DFT results

compound & case & functional & remark & result \\
\hline
gas-phase dissociative electron attachment e⁻ + Al(MeCp)Me2 → Al(MeCp)Me⁻ (rearranged) + CH3 & - & PBE0-D3(BJ)//ωB97X-D3(BJ) & not checked against measurements & 0 K thermochemical threshold energy 2.25 eV \\
amorphous In-Ga-Zn oxide (In:Ga:Zn = 2:1:3) & In atom (bonded to 6 O at 2.10 to 2.61 Å), defect-free, quenched sample 1 & LAK on r²SCAN geometries & such values missed their lab check, which had only other elements; a learned potential made the glass; the sign means little, as η is near 1 & QCC C_Q for In-115 -145 MHz \\
S substituting for Mo at the coincidence interface of tetragonal MoSi2(110) with Ti(0001) & one solute atom per 0.71 nm², with Ti strained 2.8% and 2.5% to fit a 4:9 surface-cell match at 0.1° rotation & PBEsol & the same calculation in r2SCAN missed its lab check; an idealized interface, with no sites tried inside the Ti; the conductor would break within itself first & Rice-Wang embrittlement energy per solute atom, signed negative for embrittlers and positive for cohesion enhancers, solute ending up on the MoSi$_{2}$ fracture surface -1.07 eV \\
reduced-density amorphous InGaZnO$_{4}$ (ρ = 5.24 g cm⁻³) & O atom (neighbours Ga at 1.85 Å (which has 4 O), Zn at 1.87 Å (3 O), Zn at 1.99 Å (4 O)), pristine, quenched model 3, 1 eV broadening, energies calibrated against the measured ZnO peak & r²SCAN with half a core hole & not checked against measurements; a learned potential made the glass & oxygen K-edge photoabsorption cross section at peak 1 of 2 1.40 Mb; oxygen K-edge photoabsorption cross section at peak 2 of 2 0.78 Mb \\
the gas-phase ion-pair formation e⁻ + CClBr2 → CBr2⁺ + Cl⁻ + e⁻ & - & ωB97M-V//ωB97X-D3(BJ) & not checked against measurements & 0 K thermochemical threshold energy 8.19 eV \\
Y-doped wurtzite Al$_{0.83}$Sc$_{0.17}$N with Y on 16.7% of cation sites & zero external stress, random alloy modelled by one Al$_{32}$Sc$_{8}$Y$_{8}$N$_{48}$ SQS & HSE06 & the same calculation in r2SCAN+rVV10 missed its lab check & k$_{t}$^2 17.0 % \\
CH$_{3}$CHCH$_{2}$ adsorbed on CsCl-type RuSi(110) with Ru/Si termination & - & detailed balance with unit sticking on rev-vdW-DF2 & this method missed its lab check on binding energies & desorption rate constant at 200 °C, log10(k/s⁻¹) 8.2; desorption rate constant at 300 °C, log10(k/s⁻¹) 9.7; desorption rate constant at 400 °C, log10(k/s⁻¹) 10.8 \\
gas-phase dissociative ionization e⁻ + CH2=C=O → CHCO + H⁺ + 2 e⁻ & parent molecule: ketene & CCSD(T)//ωB97X-D3(BJ) & - & 0 K thermochemical threshold energy 18.11 eV \\